Simulation summary

Within HSE, In on Hf's site next to Zr on Hf's site in monoclinic HfO2 (P21/c) (charge +1, spin 1, about C1 symmetry, nucleus: In with 6 O at 2.08 to 2.33 Å, part of the defect, 2.2 Å from the atom with the most spin) (remark: the isotropic part lacks core polarization) is found to have a smallest-magnitude principal value of the ¹¹⁵In hyperfine tensor of -103 MHz, a ¹¹⁵In A-tensor principal component (middle in magnitude) of -107 MHz and a ¹¹⁵In HFC tensor principal value of greatest magnitude of -108 MHz. Within HSE, the Va_In-N_P associate in ZB InP (charge -2, spin 1/2, about Cs symmetry, nucleus: In with 4 P at 2.53 to 2.60 Å, 6.37 Å from the atom with the most spin, mean of 2 alike) (remark: the isotropic part lacks core polarization) is found to have a smallest-magnitude principal value of the ¹¹⁵In hyperfine tensor of 33.0 MHz, a ¹¹⁵In A-tensor principal component (middle in magnitude) of 33.3 MHz and a ¹¹⁵In HFC tensor principal value of greatest magnitude of 43.7 MHz.